Calculated properties

rev-vdW-DF2 gives the band of the antisymmetric C-H stretch of CH3 bonded to Si (6 modes per cell) at the reacting site before the step O-SiMe3* + BCl3 → O-BCl2* + SiMe3Cl (earlier: SiMe3(NMe2) binds at O-H and loses NMe2 as HNMe2) on α-cristobalite SiO2(101) slab bearing 4.9 single silanols (≡Si-OH) per square nanometer of surface (simulation cell of 1.6 nm²) (remark: such values missed their lab check in r2SCAN+rVV10) a harmonic vibrational frequency (intensity-weighted average) of 3010 cm-1.